According to LAK on r²SCAN geometries, an O atom (bonded to 2 Ga and 2 Zn at 1.82 to 2.27 Å) in amorphous-phase InGaZnO4 (quenched, defect-free, sample ID 2) (remark: such values missed their lab check; a learned potential made the glass) has a NQCC C_Q for ¹⁷O of 4.04 MHz.
According to LAK on r²SCAN geometries, an O atom (bonded to 1 In, 2 Ga and 1 Zn; 3.74 Å from the defect) at interstitial H (charge -1; as a hydroxyl; nearest metals Zn at 2.3 Å, Zn at 2.4 Å, Ga at 2.7 Å, Zn at 2.7 Å and Ga at 2.7 Å) in a-InGaZnO (In:Ga:Zn = 2:2:1) (remark: such values missed their lab check; a learned potential made the glass; the structure isn't a minimum in HSE06; metals trap two of the electrons, and in HSE06 such forms are almost never as stable as charge +1) has a NQCC C_Q for ¹⁷O of -3.14 MHz.
At the LAK on r²SCAN geometries level, an O atom (bonded to 4 Ga; 3.23 Å from the defect) at an O vacancy (charge 0; the missing O was bonded to 4 Ga; nearest metals Ga at 1.4 Å, Ga at 2.0 Å, Ga at 2.1 Å, Ga at 2.2 Å and Ga at 3.4 Å) in amorphous-phase Ga2O3 (remark: such values missed their lab check; a learned potential made the glass) shows a NQCC C_Q for ¹⁷O of -2.04 MHz.
At the DFT (r2SCAN) level, an O atom (bonded to 4 Zn; 2.85 Å from the defect) at an O vacancy holding one H (charge +1; as H on metal; the missing O was bonded to 1 In, 1 Ga and 2 Zn; nearest metals Ga at 1.9 Å, Zn at 2.0 Å, In at 2.5 Å, Zn at 2.6 Å and Zn at 3.3 Å) in a-InGaZnO (In:Ga:Zn = 1:1:4) (remark: such values missed their lab check; a learned potential made the glass) shows a NQCC C_Q for ¹⁷O of -2.50 MHz and an asymmetry parameter η of the electric field gradient tensor of 0.62.
At the LAK on r²SCAN geometries level, an O atom (bonded to 1 In and 3 Zn at 1.92 to 2.11 Å) in a-InGaZnO (In:Ga:Zn = 2:1:3) (quenched, defect-free, sample ID 2) (remark: such values missed their lab check; a learned potential made the glass) shows a NQCC C_Q for ¹⁷O of 2.11 MHz.
According to HSE06 on r²SCAN geometries, an O atom (neighbours Ga at 1.89 Å (which has 4 O), Ga at 1.92 Å (3 O), Ga at 1.98 Å (5 O); 2.08 Å from the defect) at an O vacancy holding one H (charge -1; as H on metal; the missing O was bonded to 3 Ga; nearest metals Ga at 1.4 Å, Zn at 2.0 Å, Ga at 2.3 Å, Zn at 3.0 Å and Ga at 3.2 Å) in a-InGaZnO (In:Ga:Zn = 1:2:1) (remark: such values missed their lab check; a learned potential made the glass; metals trap two of the electrons, and in HSE06 such forms are almost never as stable as charge +1) has a NQCC C_Q for ¹⁷O of 5.54 MHz and an asymmetry parameter η of the electric field gradient tensor of 0.50.
At the LAK on r²SCAN geometries level, an O atom (bonded to 2 In and 1 Zn; 2.94 Å from the defect) at an O vacancy holding two H (charge 0; as two H on metals; the missing O was bonded to 1 In, 1 Ga and 2 Zn; nearest metals Zn at 1.9 Å, Ga at 1.9 Å, Zn at 2.2 Å, In at 2.8 Å and Ga at 3.4 Å) in a-InGaZnO (In:Ga:Zn = 3:1:2) (remark: such values missed their lab check; a learned potential made the glass) shows a NQCC C_Q for ¹⁷O of 4.08 MHz.
According to LAK on r²SCAN geometries, an O atom (bonded to 2 In and 1 Ga; 2.72 Å from the defect) at an O vacancy holding one H (charge -1; as H on metal; the missing O was bonded to 2 Ga and 1 Zn; nearest metals In at 1.8 Å, Zn at 2.1 Å, Ga at 2.7 Å, In at 3.0 Å and Ga at 3.1 Å) in a-InGaZnO (In:Ga:Zn = 1:1:2) (remark: such values missed their lab check; a learned potential made the glass; it may ionize in a larger cell; metals trap two of the electrons, and in HSE06 such forms are almost never as stable as charge +1) has a NQCC C_Q for ¹⁷O of 4.24 MHz.
At the r²SCAN with semicore states level, an O atom (bonded to 3 In at 2.06 to 2.19 Å) in a-InGaZnO (In:Ga:Zn = 3:1:1) (quenched, defect-free, sample ID 2) (remark: such values missed their lab check; a learned potential made the glass) shows a NQCC C_Q for ¹⁷O of 5.32 MHz.
According to HSE06 on r²SCAN geometries, an O atom (bonded to 3 In and 1 Zn; 3.77 Å from the defect) at an O vacancy holding two H (charge +2; as one H on metal and a hydroxyl; the missing O was bonded to 3 In; nearest metals In at 2.0 Å, In at 2.3 Å, In at 2.6 Å, In at 2.9 Å and In at 3.3 Å) in amorphous In-Ga-Zn oxide (In:Ga:Zn = 5:1:6) (remark: such values missed their lab check; a learned potential made the glass; the sign means little, as η is near 1) has a NQCC C_Q for ¹⁷O of -2.08 MHz.
According to LAK on r²SCAN geometries, an O atom (bonded to 2 In and 1 Ga; 2.52 Å from the defect) at interstitial H (charge -1; as H on metal; nearest metals Ga at 1.7 Å, Ga at 2.2 Å, In at 2.3 Å, In at 2.9 Å and Ga at 3.1 Å) in amorphous In-Ga oxide (In:Ga = 1:1) (remark: such values missed their lab check; a learned potential made the glass; usually not the lowest form at this charge; includes a lasting rearrangement of the glass) has a NQCC C_Q for ¹⁷O of 3.34 MHz.
At the HSE06 on r²SCAN geometries level, an O atom (bonded to 2 In and 2 Zn; 2.89 Å from the defect) at interstitial H (charge +1; as a hydroxyl; nearest metals Zn at 2.2 Å, Zn at 2.3 Å, In at 2.7 Å, In at 2.7 Å and In at 2.8 Å) in amorphous In-Ga-Zn oxide (In:Ga:Zn = 4:1:1) (remark: such values missed their lab check; a learned potential made the glass; includes a lasting rearrangement of the glass) shows a NQCC C_Q for ¹⁷O of -2.91 MHz.
According to HSE06 on r²SCAN geometries, an O atom (bonded to 3 In and 1 Zn; 3.24 Å from the defect) at an O vacancy (charge 0; the missing O was bonded to 1 In and 3 Zn; nearest metals Zn at 1.5 Å, Zn at 1.7 Å, Zn at 1.7 Å, Zn at 2.7 Å and In at 3.0 Å) in non-crystalline In-Zn oxide of metal composition In:Zn = 1:1 (remark: such values missed their lab check; a learned potential made the glass; it may ionize in a larger cell; includes a lasting rearrangement of the glass) has a NQCC C_Q for ¹⁷O of -2.69 MHz.
According to DFT (r2SCAN), an O atom (bonded to 2 In and 2 Zn at 2.02 to 2.26 Å) in amorphous In-Ga-Zn oxide (In:Ga:Zn = 4:2:3) (defect-free, quenched sample 3) (remark: such values missed their lab check; a learned potential made the glass) has a NQCC C_Q for ¹⁷O of -1.41 MHz and an asymmetry parameter η of the electric field gradient tensor of 0.10.
At the DFT (r2SCAN) level, an O atom (bonded to 1 In, 1 Ga and 2 Zn; 3.46 Å from the defect) at an O vacancy holding one H (charge -1; as H on metal; the missing O was bonded to 2 Ga and 2 Zn; nearest metals Ga at 1.3 Å, Zn at 1.8 Å, Zn at 2.0 Å, Zn at 3.1 Å and Ga at 3.6 Å) in a-InGaZnO (In:Ga:Zn = 1:3:6) (remark: such values missed their lab check; a learned potential made the glass; metals trap two of the electrons, and in HSE06 such forms are almost never as stable as charge +1; includes a lasting rearrangement of the glass; the sign means little, as η is near 1) shows a NQCC C_Q for ¹⁷O of -1.05 MHz and an asymmetry parameter η of the electric field gradient tensor of 0.95.
According to r²SCAN with semicore states, an O atom (bonded to 2 Ga and 1 Zn at 1.82 to 1.97 Å) (the higher in coupling of 2 such) in amorphous In-Ga-Zn oxide (In:Ga:Zn = 1:3:2) (defect-free, quenched sample 5) (remark: such values missed their lab check; a learned potential made the glass) has a NQCC C_Q for ¹⁷O of 6.00 MHz.
At the LAK on r²SCAN geometries level, an O atom (bonded to 2 Ga and 1 Zn; 3.80 Å from the defect) at interstitial H (charge -1; as a hydroxyl; nearest metals Zn at 2.3 Å, Ga at 2.5 Å, Ga at 2.5 Å, Zn at 2.6 Å and Zn at 2.8 Å) in a-InGaZnO (In:Ga:Zn = 2:1:2) (remark: such values missed their lab check; a learned potential made the glass; metals trap two of the electrons, and in HSE06 such forms are almost never as stable as charge +1) shows a NQCC C_Q for ¹⁷O of 4.99 MHz.
At the DFT (r2SCAN) level, an O atom (bonded to 2 In and 2 Zn; 2.63 Å from the defect) at an O vacancy holding one H (charge +1; as H on metal; the missing O was bonded to 1 In and 3 Zn; nearest metals Zn at 1.9 Å, In at 2.1 Å, Zn at 2.3 Å, Zn at 2.8 Å and Zn at 3.2 Å) in non-crystalline In-Zn oxide of metal composition In:Zn = 1:3 (remark: such values missed their lab check; a learned potential made the glass) shows a NQCC C_Q for ¹⁷O of -1.96 MHz and an asymmetry parameter η of the electric field gradient tensor of 0.68.
At the HSE06 on r²SCAN geometries level, an O atom (bonded to 4 In; 2.65 Å from the defect) at an O vacancy holding one H (charge +1; as H on metal; the missing O was bonded to 3 In; nearest metals In at 1.9 Å, In at 2.2 Å, In at 2.8 Å, In at 3.3 Å and In at 3.6 Å) in a-InGaZnO (In:Ga:Zn = 10:1:1) (remark: such values missed their lab check; a learned potential made the glass) shows a NQCC C_Q for ¹⁷O of 2.50 MHz.
According to r²SCAN with semicore states, an O atom (bonded to 2 In, 1 Ga and 1 Zn at 1.85 to 2.33 Å) in a-InGaZnO (In:Ga:Zn = 2:1:1) (quenched, defect-free, sample ID 5) (remark: such values missed their lab check; a learned potential made the glass) has a NQCC C_Q for ¹⁷O of -1.77 MHz.